Calculated properties

Formula  Case  Theory  Remark  Vertical charge transition level (+1 → +2, at the charge-+1 geometry) above the valence band edge of orthorhombic Hf0.5Zr0.5O2 [eV]  Relaxation energy after the vertical transition from charge +1 to +2 [eV]  Configuration-coordinate difference ΔQ between the +2 and +1 charge states [amu^½ Å]
O-vacancy defect near the Hf0.5Zr0.5O2(100) (orthorhombic)/Al2O3 (amorphous) interface  0.7 Å deep in the a-Al2O3 layer measured from interface 1, bonded to 2 Al and 1 Hf  HSE06  one site in one model; a lower structure may be missing; this method missed its lab check  2.82  1.59  3.5